Simulation summary

When RaSr2(O2)3 (#2) is calculated with DFT (r2SCAN), the E_ST (hole) is 1.21 eV and the self-trapped hole level depth is 2.59 eV.